DFT results

| Compound | Space group | System | Theory | Remark | Result |
|---|---|---|---|---|---|
| SiC | P63mc, #186 | hafnium occupying the silicon site at a triple Shockley fault with (5,3) stacking on the (0001) plane, 4H structure, Zhdanov indices listed towards the silicon face, 0 charge state, its cubic site in the unfaulted crystal taken as zero | PBEsol on rescaled r2SCAN geometries (VASP) | not checked against measurements | site energy (0.9 Å from the fault's middle towards the anion face, in cubic stacking) 0.152 eV; site energy (1.6 Å from the fault's middle towards the cation face, in hexagonal stacking) 0.200 eV; site energy (4.1 Å from the fault's middle towards the cation face, in cubic stacking) 0.013 eV |
| GaP | F-43m, #216 | antimony on a gallium site at an antiphase domain boundary lying on (110), after in-plane rigid-body translation from the ideal structure, charge state 0, relative to the same site in the bulk | r2SCAN (VASP) | not checked against measurements; the reference site may not be converged | site energy (0.9 Å from the fault's middle, beside 3 P and 1 Ga) -0.731 eV; site energy (2.9 Å from the fault's middle, beside 4 P) -0.488 eV; site energy (4.9 Å from the fault's middle, beside 4 P) -0.025 eV; site energy (6.8 Å from the fault's middle, beside 4 P) -0.224 eV |
| GaAs | F-43m, #216 | substitutional Sc on the Ga site at the (111) intrinsic stacking fault, 0 charge state, referenced to the corresponding site in the bulk | HSE06 on r2SCAN geometries (VASP) | not checked against measurements | site energy (0.4 Å from the fault's middle towards the cation face, in hexagonal stacking) -0.111 eV; site energy (2.9 Å from the fault's middle towards the anion face, in hexagonal stacking) -0.060 eV |
| Al | Fm-3m, #225 | substitutional Si on the Al site at the (111) intrinsic stacking fault, relative to the bulk site | r2SCAN (VASP) | not checked against measurements | site energy (1.2 Å from the fault's middle, in hexagonal stacking) -0.043 eV; site energy (3.5 Å from the fault's middle, in cubic stacking) -0.002 eV; site energy (5.8 Å from the fault's middle, in cubic stacking) -0.016 eV; site energy (10.4 Å from the fault's middle, in cubic stacking) 0.004 eV |
| Ge | Fd-3m | As on Ge's site at the coherent twin boundary on (111), charge +1, relative to its site in the bulk | HSE06 on r2SCAN geometries (VASP) | not checked against measurements | site energy (1.2 Å from the fault's middle, in hexagonal stacking) -0.026 eV; site energy (2.1 Å from the fault's middle, in cubic stacking) -0.013 eV |
| Si | Fd-3m, #227 | Ge substituting for Si at the (111) coherent twin boundary, 0 charge state, referenced to the corresponding site in the bulk | PBEsol on rescaled r2SCAN geometries (VASP) | not checked against measurements | site energy (1.2 Å from the fault's middle, in hexagonal stacking) -0.013 eV; site energy (2.0 Å from the fault's middle, in cubic stacking) 0.005 eV |